{"formula": "zinc-blende Si0.5Ge0.5", "case": "neutral Si antisite on the Ge site (Si_Ge), 54 atoms per supercell", "xc": "B3LYP", "calculated widest gap near the Fermi level [eV]": 1.850, "calculated gap between filled and empty levels [eV]": 1.850, "measured": "Si0.5Ge0.5 (alloy, amorphous): optical gap = 1.43 eV (film, hydrogenated a-Si,Ge:H, about 50 at.% Ge, magnetron sputtered, Tauc plot)"}
{"formula": "V2Al5", "sg": "No. 127", "xc": "PBEsol", "lattice constant a [Å]": 8.952, "lattice constant c [Å]": 2.693, "density [g/cm³]": 3.644, "mean distance to the nearest neighbour [Å]": 2.662, "shortest distance between two atoms [Å]": 2.641}
{"formula": "InGa3Al2N6", "sg": "No. 6", "case": "Pb dopant on an Al site (Pb_Al) (site 2 of 2), 1 in every 4 substituted", "xc": "LDA", "remark": "doubtful: it includes the strain energy of another functional's geometry", "substitution energy [eV]": 5.8}
{"formula": "Pt2GeCO2", "sg": "No. 7", "case": "F dopant on an O site (F_O) (3-fold site), 1 in every 8 substituted", "xc": "PBEsol", "lattice constant a [Å]": 5.484, "lattice constant b [Å]": 5.389, "lattice constant c [Å]": 5.437, "mean distance from the doped site to its nearest neighbour [Å]": 1.891, "change in volume per atom [%]": 6.266}